First-principles data

Q: What does r2SCAN meta-GGA give for monoclinic IrPTe (P2<sub>1</sub>/c) (evaluated at temperature T = 300 K)?
A: The lattice thermal conductivity is 39 W/(m K), the isotopically pure lattice thermal conductivity is 43 W/(m K), the lattice thermal conductivity in 100 nm grains is 16 W/(m K), the lattice thermal diffusivity is 20 mm²/s, the isochoric heat capacity is 1.92 MJ/(m³ K) and the heat capacity weighted anharmonic linewidth percent of frequency is 0.19.

Q: What does r2SCAN meta-GGA give for monoclinic LaSO<sub>4</sub>Cl (P2<sub>1</sub>/c)?
A: The rms displacement along one axis at 298 K (La) is 0.093 Å, the rms displacement along one axis at 298 K (S) is 0.084 Å, the rms displacement along one axis at 298 K (Cl) is 0.106 Å and the rms displacement along one axis at 298 K (O) is 0.121 Å.

Q: What does r2SCAN meta-GGA give for cubic RhSrNaH<sub>6</sub> (F-43m)?
A: The mean on site force constant (Na) is 29 N/m, the mean on site force constant (Sr) is 94 N/m, the mean on site force constant (Rh) is 488 N/m and the mean on site force constant (H) is 86 N/m.

Q: What does r2SCAN+rVV10 give for pyrargyrite silver orthothioantimonite?
A: The nearest neighbours (Ag–S) is 2.44 Å and the nearest neighbours (Sb–S) is 2.48 Å.